Calculated properties

Crystal & Space group & Theory & Remark & YAuSi–YAuGe mixing energy (P63mc endmembers as reference) [meV/atom] \\
\hline
Y$_{2}$Au$_{2}$SiGe & Cm & r2SCAN+SOC & doubtful: it includes the strain energy of another functional's geometry & 4.879 \\